Simulation summary

With a mean-field microkinetic model on r2SCAN+rVV10//rev-vdW-DF2 (worse than guessing on published processes), we obtain for thermal ALD of W on W(110) from WCl6, then CH3CH2OH (doses: 10 Pa for 2 s then 100 Pa for 10 s, with 5 s purges) (remark: this model missed its lab check; no growth of W; that may be false, as this functional puts deposition too far uphill) a net growth per cycle (GPC) of W at 400 °C of 0.00 atoms/nm².